Ba1 Cu1 Ga1 Na2 Si3 (space group #31) | DFT-HSE06 | computed smallest valence-to-conduction band separation at the same k-point: 0.82 eV | computed E_g^SOC: 0.76 eV
KNdCuWO6 (space group P21) | DFT-HSE06 | average volume per atom: 13 Å³ per atom
Al1 Au6 Se2(001) slab (space group #5) | RPBE | *CO adsorption energy ΔE from RPBE: -0.16 eV | *COOH adsorption energy ΔE from RPBE: -0.17 eV | CO adsorption energy minus COOH adsorption energy using the RPBE functional: 0.01 eV
B1 Cs1 O2 (space group #62) | r2SCAN+rVV10 | K_0: 39 GPa
Mo1 O6 Y2 (space group #15) | DFT-r2SCAN | E_form: -3.2 eV/atom
Cd11 La1 (space group #141), slab: large | RPBE (remark: relaxed again to a volume 9% larger than its try's) | RPBE ΔE_ads(*H): 0.02 eV | *CO adsorption energy ΔE from RPBE: -0.54 eV | DFT-RPBE adsorption energy of atomic hydrogen minus that of CO: 0.56 eV
Ba1 Cu2 Ge1 S2 Se2 (space group #152) | an optimally tuned hybrid (PBE-based, with a spin-orbit correction) | computed difference between the minimum direct gap and the fundamental gap with the optimally tuned hybrid functional: 0.04 eV
fergusonite LaNbO4 (space group C2/c) | DFT-PBEsol | mass density: 6.03 g cm⁻³ | energy relative to competing phases: -71 meV/atom [experiment: density 5.906 g/cm³ (monoclinic, powder, X-ray density, XRD unit cell)]
Cs3Na2Ti8O18 (space group Pm) | DFT-r2SCAN (remark: the magnetic order is undecided) | magnetic moment per atom: 0.0 μB/atom
Mg3 Mo1 O6 (space group #146) | DFT-HSE06 | average volume per atom: 10 Å³ per atom
Ac1 B2 C1(11-23) slab (space group #166) | DFT-r2SCAN | surface formation energy: 1.1 J/m²
Sc4TaC4Br (space group P63/mmc) | DFT-r2SCAN | modulus of elasticity in shear: 97 GPa | modulus of elasticity: 237 GPa
As4 Be1 Ga2 Si1 (space group #82) | DFT-HSE06 | computed E_g: 1.7 eV
As4 Be1 Ga2 Ge1(211) slab (space group #121) | r2SCAN+rVV10 | surface formation energy: 1.0 J/m²
In5 Sr2 Zn3 (space group #72) | DFT-r2SCAN | average volume per atom: 25 Å³ per atom
Er6 Ge2 S14 Si1 (space group #143) | DFT-r2SCAN (remark: 4f moments left out) | magnetic moment per atom: 0.0 μB/atom
O1 Sn1 Zr3 (space group #63) | DFT-r2SCAN | magnetic moment per atom: 0.0 μB/atom
Au6 Ca3 Cu1 Ge4(011) slab (space group #44) | DFT-r2SCAN | surface formation energy: 0.9 J/m²
Cu2 Mo1 Te4 (space group #121) | DFT-r2SCAN | E_form: -0.2 eV/atom
Mn5Si3C (space group P63/mcm) | DFT-r2SCAN | E_form: -0.2 eV/atom
Cu3 Ir8 Li4 Sb4 Sc3 Sn6 Zr7(10-2) slab (space group #6) | DFT-r2SCAN (remark: may be polar) | surface formation energy: 1.7 J/m²
Ag1 F2 P1 S1 (space group #14) | DFT-r2SCAN | mass density: 3.83 g cm⁻³ | energy relative to competing phases: 44 meV/atom | E_coh: 3.60 eV/atom
O9 Ru3 Y1 (space group #36) | DFT-HSE06 | computed E_g: 0.8 eV
Cs1 Cu6 O8 (space group #12) | DFT-r2SCAN | mass density: 3.67 g cm⁻³ | energy relative to competing phases: 137 meV/atom | E_coh: 3.80 eV/atom
Fe2W2MoO12 (space group C2/c) | r2SCAN+U | energy to create one oxygen vacancy on a crystal facet: 3.63 eV
Cr1 O4 Ta1(100) slab (space group #109) | r2SCAN+rVV10 | surface formation energy: 1.4 J/m²
Cu11 Sc3 (space group #71) | DFT-r2SCAN | magnetic moment per atom: 0.0 μB/atom
B1 Ni1(111) slab (space group #63), no spin | DFT-r2SCAN | surface formation energy: 1.7 J/m²
S1 Si1 Te1 (space group #2) | G0W0@r2SCAN (with r2SCAN's spin-orbit coupling added) | computed E_g^dir (G0W0+SOC): 3.17 eV | computed minimum direct gap minus fundamental gap from G0W0 with spin-orbit coupling: 0.00 eV
ordered Ga0.2Al0.8N(20-21) slab (space group #186) | r2SCAN+rVV10 (remark: may be polar) | surface formation energy: 2.7 J/m²
Au7 Ni1(111) slab (space group #225) | DFT-r2SCAN | adsorption energy of the undissociated H2 molecule with the r²SCAN meta-GGA: -0.50 eV
SiC (space group Pnma), gap: HSE06, wavelength: 589, thickness: 500 | an independent-particle absorption spectrum (r2SCAN, shifted to HSE06's gap) | computed absorption onset relative to the band gap: 1.49 eV | refractive index n (λ = 589 nm): 2.57 | optical anisotropy Δn (589 nm): 0.062 [experiment: SiC (moissanite, P63mc): refractive index 2.69 (single crystal); SiC (α (4H or 6H)): size of the birefringence 0.043 (single crystal, at 589 nm)]